Computed values

GGA-PBEsol predicts that tetragonal Nb4NiAs in No. 124 has a density of states within about 0.4 eV of the Fermi level of 0.873 states/eV per atom. HSEsol predicts that orthorhombic Rb2TiF5 in No. 71 has a largest spin moment on one atom of 0.780 μB.